Calculated properties

PrInO3 in Pnma, Mg on Pr's site by r2SCAN with HSE06 band edges => zero phonon line (electron capture at charge 0) 3.44 eV, relaxation energy (electron capture at charge 0) 1.24 eV, mean phonon energy (electron capture at charge 0) 47 meV, lower bound on the Huang Rhys factor (electron capture at charge 0) 26.6, classical barrier to nonradiative capture (electron capture at charge 0) 0.97 eV, emission peak if radiative (electron capture at charge 0) 2.20 eV
Ba2BiInS5 in Cmc21, Pb on Bi's site, in the growth that favours it most by r2SCAN+rVV10 with HSE06 band edges => formation energy with Fermi level at valence band top (charge +1) 0.07 eV, formation energy with Fermi level at valence band top (charge 0) 0.49 eV, formation energy with Fermi level at valence band top (charge -1) 1.18 eV